Simulation summary

When the reaction O-H* + HfCp2Cl2 → O-Hf(C5H5)2Cl* + HCl (HfCp2Cl2 = dichlorobis(cyclopentadienyl)hafnium) at a full inhibitor layer of acetic acid (bound by AcOH + OH* → C2H3O2* + H2O; 3.4 per nm²), less one molecule per cell, on amorphous SiO2 with 4.1×10¹⁴ OH/cm² (surface cell area 1.45 nm², p = 10 Pa) is calculated with transition-state theory on ωB97M-V//r2SCAN+rVV10 (remark: not checked against measurements; an unconfirmed saddle; one patch of a glass that a learned potential made; the separated products may be too high; the slab has a lower form; with estimated vibrations), the log10 of the net rate per site in s⁻¹, ignoring competing reactions (150 °C) is -2.6, the log10 of the net rate per site in s⁻¹, ignoring competing reactions (250 °C) is -2.6 and the log10 of the net rate per site in s⁻¹, ignoring competing reactions (350 °C) is -2.5.
When interstitial O in a stack of amorphous ZrO2 between TiN(001) electrodes with 5.2 more O per nm² (1.9 Å from the electrode's outer plane at interface 1, 8.6×10¹³ per cm²) is calculated with LAK (remark: one site in one model; not checked against measurements), the formation energy at the electrode's Fermi level (against O2 molecules) is -0.98 eV.
We ran HSE06 on r2SCAN geometries on an O atom (bonded to 1 Ga and 2 Zn; 3.46 Å from the defect) at an O vacancy (charge 0; the missing O was bonded to 1 In, 1 Ga and 2 Zn; nearest metals Ga at 1.6 Å, Zn at 1.8 Å, In at 2.2 Å, Zn at 2.6 Å and Ga at 3.5 Å) in low-density non-crystalline InGaZnO4 (mass density 5.53 g/cm³) (remark: such values missed their lab check; a learned potential made the glass) and found that its quadrupole coupling C_Q of ¹⁷O is 4.72 MHz.
When a free-standing h-BN monolayer with one B vacancy and one N atom on its surface (permeation TS) is calculated with r2SCAN+rVV10 (remark: changing places with one of the sheet's atoms may be far easier), the net spin moment is 0.00 μB.
We ran ωB97X-D3(BJ) on NbF5 + CH3OH → Nb(CH3O)F4 + HF (gas-phase protonolysis) and found that its reaction entropy at 298 K and 1 bar is -3.9 J/(mol K) and its zero-point contribution to the reaction enthalpy is -6.2 kJ/mol.
When an O self-interstitial next to C on the Al site in alpha-alumina (energetically preferred configuration in each charge state) is calculated with DD-r2SCAN (remark: not checked against measurements), the lowest principal value of the elastic dipole (positive if it expands the crystal) (charge -1, Fermi level at the valence band top) is 8.3 eV, the middle principal value of the elastic dipole (positive if it expands the crystal) (charge -1, Fermi level at the valence band top) is 29.2 eV and the highest principal value of the elastic dipole (positive if it expands the crystal) (charge -1, Fermi level at the valence band top) is 39.5 eV.
We ran rev-vdW-DF2 on the band of the C-H stretch of CH3 bonded to N (the highest in wavenumber of 3 such; 3 modes per cell) at the reacting site after the step N-H* + Hf(NMe2)4 → N-Hf(NMe2)3* + HNMe2 on β-Si3N4(0001) with 6.0 NH2 and 6.0 NH per nm² (1.5 nm² cell) (remark: the product may have lower forms) and found that its mean length of the stretching bonds is 1.101 Å.
When the etch step *IrF4 + *F → IrF5(g) (the Ir is an adatom, and takes F from the terrace) on Ir(111) with 3.9×10¹⁴ F/cm² on its terrace (1.02 nm^2 surface supercell) is calculated with rev-vdW-DF2//r2SCAN+rVV10 (remark: not checked against measurements), the reaction energy (to the adsorbed products, before desorption) is 0.28 eV and the reaction energy (to the adsorbed product in its lowest form found) is 0.22 eV.